Within DFT (r2SCAN), an O atom (bonded to 3 In; to 4 In without the defect; 2.78 Å from the defect) at an O vacancy holding two H (charge 0; as two H on metals; the missing O was bonded to 2 In and 1 Zn; nearest metals Zn at 2.0 Å, In at 2.2 Å, In at 2.5 Å, Zn at 2.7 Å and In at 3.5 Å) in a-InZnO (In:Zn = 5:1) (remark: not checked against measurements; a learned potential made the glass; includes a lasting rearrangement of the glass; with the core hole its sign may differ) is found to have an initial-state O 1s binding-energy shift (relative to its element's mean in the defect-free film) of -0.36 eV and an initial-state O 1s binding-energy shift (relative to the same atom without the defect) of -0.12 eV.
Within r2SCAN+rVV10 on rev-vdW-DF2 geometries, an ordered monolayer of the thiol C12H26S (R-SH → RS* + ½ H2, R = dodecyl) on bare Ru(10-10) (remark: this kind of calculation missed its lab check) is found to have a packing density with the lowest energy per molecule (out of 3.49 and 4.36) of 4.36 molecules/nm².
Within hybrid DFT (HSE06), a cobalt dopant on a zinc site (Co_Zn) in IGZO (ZnInGaO₄) (R3m, rhombohedral) (ordered model, neutral, 3 unpaired electrons) is found to have an on-site force constant of Co (softest direction) of 10.8 eV/Å², an on-site force constant of Co (intermediate direction) of 12.5 eV/Å² and an on-site force constant of Co (stiffest direction) of 12.5 eV/Å².
Within binary-encounter-Bethe (BEB) theory on G0W0 levels//ωB97X-D3(BJ), gaseous SnH2Ph (name: dihydrido(phenyl)tin) (remark: not checked against measurements) is found to have an electron-impact ionization rate coefficient (Maxwellian electrons, kT = 2 eV) of 9.8e-16 m³/s, an electron-impact ionization rate coefficient (Maxwellian electrons, kT = 3 eV) of 6.3e-15 m³/s, an electron-impact ionization rate coefficient (Maxwellian electrons, kT = 5 eV) of 3.4e-14 m³/s and an electron-impact ionization rate coefficient (Maxwellian electrons, kT = 10 eV) of 1.6e-13 m³/s.
Within r2SCAN+rVV10, Sr/Hf co-doped rocksalt AlN with 4.17% Sr and 4.17% Hf on the cation sites (stress-free, one quasi-random Al44Sr2Hf2N48 cell) is found to have a volume per cation site of 17.60 Å³.
Within LAK on r2SCAN geometries, an O atom (bonded to 2 In and 1 Ga; 3.83 Å from the defect) at an O vacancy holding one H (charge +1; as H on metal; the missing O was bonded to 1 In and 2 Ga; nearest metals Ga at 1.9 Å, In at 2.3 Å, Ga at 2.8 Å, In at 3.5 Å and In at 3.6 Å) in a-InGaO (In:Ga = 1:1) (remark: such values missed their lab check; a learned potential made the glass) is found to have a quadrupole coupling C_Q of ¹⁷O of 4.40 MHz.
Within r2SCAN on HSE06 geometries, a complex of a lanthanum dopant on a zirconium site and a chlorine dopant on an oxygen site (La_Zr–Cl_O) in monoclinic zirconium oxide (charge +1, spin 1/2, on the O site with 3 Zr at a mean 2.09 Å, about C1 symmetry, nucleus: Zr with 6 O at 2.04 to 2.23 Å and 1 Cl at 2.60 Å, 4.94 Å from the atom with the most spin) (remark: this charge is never the stable one) is found to have a quadrupole coupling eQVzz/h of ⁹¹Zr of -44.6 MHz and a net spin on the atom (in its Voronoi cell) of 0.016 electrons.
Within r2SCAN+rVV10, a C atom (in C4H10AlO; bonded to 3 H and Al) of the adsorbed product of the step O-H* + AlMe2(OiPr) → O-AlMe(OiPr)* + CH4 on amorphous SiO2 with 4.1 OH per nm² (coverage 0.69 per nm²) (remark: one small patch, and a learned potential made the glass; the surface is metastable, as it has a lower form; the product may have lower forms) is found to have a bond length C-H of 1.09 Å, a bond length C-Al of 1.93 Å and a height above the adsorbate-free surface's top heavy atom of 2.1 Å.
Within DFT (PBEsol), Zn at the Σ9 (111)/(-1-15)[1-10] asymmetric tilt grain boundary in fcc Cu (one solute atom per 1.00 nm²) (remark: only its sign in r2SCAN was checked against measurements) is found to have a Rice-Wang change in the work of separation per solute atom (negative if embrittling) (solute at its most stable site on either fracture surface) of -0.18 eV.
Within harmonic transition-state theory on r2SCAN+rVV10//rev-vdW-DF2, the bond-breaking step CH₃OH* → CH₃O* + H* on oxygen-precovered molybdenum (110), 8.0 O nm⁻² (1.12 nm² cell) (remark: the same calculation in rev-vdW-DF2 missed its lab check on clean surfaces' barriers) is found to have a log10 of the forward rate constant in s⁻¹ (200 °C) of 8.0, a log10 of the forward rate constant in s⁻¹ (300 °C) of 9.0, a log10 of the forward rate constant in s⁻¹ (400 °C) of 9.6 and a log10 of the backward rate constant in s⁻¹ (300 °C, per site at unit coverages) of -3.2.
Within HISS, an O vacancy near the interface of the (001) face of monoclinic ZrO₂ on amorphous SiO₂ (5.9 Å into the monoclinic ZrO2 from interface 2, at a site bonded to 3 Zr) (remark: one site in one model; shallow levels aren't counted) is found to have a stable charge with the Fermi level at the VBM of monoclinic ZrO2 of 2 e and a stable charge with the Fermi level at the CBM of monoclinic ZrO2 of -2 e.
Within HISS, N-decorated O vacancy near the interface of amorphous HfO₂ on amorphous InGaZn₄O₇ (2.7 Å into the amorphous InGaZn4O7 from interface 1) (remark: one site in one model; the passivant doesn't stay bonded at the defect; the defect moves or rebonds away from this site; includes a wider rearrangement of the stack; an unsure charge correction; its depth differs with its charge; the same calculation in HSE06 missed its lab check) is found to have a transition level above valence band of amorphous InGaZn4O7 (+5/+4) of 1.95 eV.
a single Zn adatom on the Al(110) surface was studied in transition-state theory on PBEsol with r2SCAN+rVV10's prefactor (remark: the same calculation in r2SCAN+rVV10 missed its lab check on barriers), where its rate per path of hopping in the easiest direction (25 °C) equals 1.8e+06 s⁻¹, its rate per path of hopping in the easiest direction (100 °C) equals 3.2e+07 s⁻¹, its rate per path of hopping in the easiest direction (250 °C) equals 8.9e+08 s⁻¹ and its rate per path of hopping in the easiest direction (400 °C) equals 5.6e+09 s⁻¹.
the reaction Ni(dmap)2* → Ni(CH3N(CH3)CH2C(CH3)O)(dmap)* + H* on Al-terminated NiAl(100) (dmap: 1-dimethylamino-2-propoxide) was studied in harmonic transition-state theory on RPBE//rev-vdW-DF2 (remark: close to its periodic image, so may depend on the cell's size; the barrier may be too low, as DFT didn't follow the whole path), where its log10 of the backward rate constant in s⁻¹ (300 °C, per site at unit coverages) equals 4.6.
Si at the grain boundary of a Σ3 (110) twist bicrystal of bcc W (1.17 solute atoms per nm²) was studied in RPBE (remark: the same calculation in r2SCAN missed its lab check), where its segregation energy from its most stable site in bulk W (negative if bound) (most stable site) equals -0.31 eV.
a monolayer of AlInTe₃ adopting the α-In₂Se₃ structure, layer sequence Te–In–Te–Al–Te from top to bottom (relaxed from a polar start, fourfold metal below and sixfold above) was studied in r2SCAN+rVV10 (remark: another form is lower than the polar one), where its lattice constant equals 4.229 Å.
Within hybrid DFT (HSE06), Mn on Sn's site in rutile SnO2 (P42/mnm) (net spin 4 μB at charge +1 and 3 μB at charge 0) is found to have a transition level above valence band (+1/0) of 0.29 eV and a transition level below conduction band (+1/0) of 2.57 eV.
Within TASK, an O vacancy with extra NH, near the a-SiO₂/a-InGaZnO₄ interface (0.3 Å into the amorphous SiO2 from interface 1) (remark: one site in one model; shallow levels aren't counted; the passivant doesn't stay bonded at the defect; includes a wider rearrangement of the stack; a more oxidized form may be more stable) is found to have a stable charge with the Fermi level at the VBM of amorphous InGaZnO4 of 6 e and a stable charge with the Fermi level at the CBM of amorphous InGaZnO4 of 0.00 e.
Within HSE06 on r2SCAN geometries, an O atom (bonded to 4 Zn; 3.79 Å from the defect) at interstitial H (charge -1; as a hydroxyl; nearest metals Zn at 2.5 Å, Zn at 2.6 Å, Zn at 2.6 Å, In at 2.7 Å and In at 2.7 Å) in a-InZnO (In:Zn = 1:2) (remark: such values missed their lab check; a learned potential made the glass; it may ionize in a larger cell; metals trap two of the electrons, and in HSE06 such forms are almost never as stable as charge +1; includes a lasting rearrangement of the glass; the sign means little, as η is near 1) is found to have a quadrupole coupling C_Q of ¹⁷O of 2.66 MHz.
The band of the antisymmetric C-H stretch of CH3 bonded to N (the 3rd highest in wavenumber of 3 such; 6 modes per cell) at the reacting site after the step Si-H* + Hf(NMe2)4 → Si-Hf(NMe2)3* + HNMe2 on H-terminated 4H-SiC(0001) (one H per surface Si atom) (1.0 nm² cell) was studied in r2SCAN+rVV10 (remark: not checked against measurements; the product may have lower forms), where its infrared intensity (per cell, field normal to the surface) equals 130 km/mol.
Within PBE0-D3(BJ) on r2SCAN+rVV10 geometries, the reaction Si-O + HBr → Si-Br + H-O of one molecule with one Si-O bond in amorphous HfSiO4 (at one 1.6 Å bond picked for a low transition state and for a low product, with the attacked Si bonded to 4 O, and the leaving O to 2 Si at an angle of 130° to the bond) (remark: barely checked against measurements; a learned potential made the glass; other bonds change too; probably about 0.2 eV too low, to judge by coupled cluster on molecules; the search is unsure in glasses with a metal; the highest of 2 saddles; the attacked bond doesn't fully break; a higher saddle may lie on the way) is found to have a transition-state energy (relative to the free gas and the empty glass) of 0.42 eV.
the reaction SiH2Cl2* → SiH2Cl* + Cl* on Ni-terminated δ-Ni2Si(100) (axes b < a < c) precovered with 5.7 Cl per nm² (1.05 nm² cell) was studied in rev-vdW-DF2 (remark: not checked against measurements; the layer rearranges into a higher form than its reference, and a lower one may exist), where its reaction energy (each species adsorbed separately) equals -0.20 eV.
Within rev-vdW-DF2, Si₂Cl₆ on PtSi(011) (axes b < a < c), Si termination, precovered with 17.7 Pt per nm² (1.58 nm² cell) is found to have a shortest bond from adsorbate Cl to surface Pt of 2.69 Å, a longest Cl-Si bond length within the adsorbate of 2.08 Å and a Si-Si bond length within the adsorbate of 2.36 Å.
Within RPBE//rev-vdW-DF2, Al(CH₃)₂* on Al/Rh-terminated RhAl(110) precovered with 15.8 Al*/nm² (1.01 nm² cell) (remark: the same calculation in rev-vdW-DF2 missed its lab check on clean surfaces) is found to have a formation energy (against Al(s), CH4(g) and H2(g)) of 1.25 eV and a change in adsorption energy from the clean surface (positive if weaker) of 0.63 eV.